First-principles data

r2SCAN+rVV10 run on MgCrAs (space group P4/nmm, #129) finished: atomic volume = 17.4 Å³ per atom